Calculated properties

crystal & symmetry & functional & net spin moment [μB per atom] \\
\hline
Lu$_3$Co$_6$Si$_2$ & Im$\bar{3}$m & DFT-PBE & 0.38 \\
Tl$_2$MnGeTe$_4$ & I$\bar{4}$2m & MS2 & 0.00 \\